PBEsol run on MgZn4SSe4 (R3m) finished: formation energy from the elements = -0.79 eV atom⁻¹
rev-vdW-DF2 run on NbSeTe (P63mc), sheet, 3 layers finished: computed band gap = 0.00 eV
PBEsol run on wurtzite indium antimonide (11-20) surface (P63mc), film 6.9 angstroms in thickness finished: specific surface energy = 0.41 J m⁻²
PBE run on MoMn (100) surface (Cmmm), film 7.8 angstroms in thickness finished: magnetic moment per atom = 1.00 μB per atom
PBE+D3 run on defect chalcopyrite zinc thiogallate (I-4), Pb_{Ga} defect (site 1 of 2), 1 out of 10 finished: total spin magnetic moment of the cell = 1 Bohr magnetons, largest local magnetic moment (spin contribution) = 0.176 Bohr magnetons
PBE run on InGaN2 (P-4m2) finished: calculated density = 6.389 g/cc, average nearest-neighbour interatomic distance = 2.040 Å, mean bond length at the In site for 4-fold coordination = 2.164 Å, mean bond length at the Ga site for 4-fold coordination = 1.998 Å
LDA run on nickel, (11-20)-oriented film, ~8 Å thick, outermost Ni replaced by Fe finished: density of states within about 0.2 eV of the Fermi energy = 1.448 states/eV per atom, spin polarization near the Fermi level = -68.13 %, largest local magnetic moment (spin contribution) = 3.061 Bohr magnetons
HSE06@PBE run on ordered Sr0.5Ca0.5Te (110) surface (P4/mmm), film 19.4 angstroms in thickness finished: computed band gap = 2.59 eV
LDA run on Y2Bi3SbO8Br2 (I4mm) (remark: doubtful: it includes the strain energy of another functional's geometry) finished: enthalpy of mixing ΔH_mix from the P4/mmm end members YBi2O4Br and YSb2O4Br = -7.051 meV per atom
PBE+D3(BJ) run on ZrTiSn2Se8 (P2/m), sheet, 1 layer finished: cleavage energy = 0.40 J m⁻²
PBEsol run on Ti2NbCo9 (Cmmm) finished: density of states within about 0.4 eV of the Fermi energy = 1.316 states/eV per atom
PET-OMat-S (machine-learned potential) run on MnSiSb2 (P3m1) (remark: without LO-TO splitting) finished: highest phonon wavenumber at q = 0 (without LO–TO splitting) = 334 1/cm